Computed values

intermetallic LaRh$_3$ (space group #166), r2SCAN-relaxed structure | LAK + Boltzmann transport with a constant relaxation time (remark: the same calculation in r2SCAN missed its lab check on Hall coefficients for a constant mean free path) | weak-field ordinary Hall coefficient at 295 K with the magnetic field along the a axis: 0.887 ×10⁻¹⁰ m³/C | R$_H$ (ordinary, B → 0, B ∥ c, T = 295 K, negative if electron-like): 1.68 ×10⁻¹⁰ m³/C | ordinary R$_H$ at 295 K (low-field limit, directional average, negative if electron-like): 1.15 ×10⁻¹⁰ m³/C
aluminum arsenide (space group #216), (110) APB, offset in-plane from the ideal structure, fixed normal stress giving 3% elongation along the normal, incl. work against it | r2SCAN meta-GGA (remark: not checked against measurements) | planar fault energy: 935 mJ/m²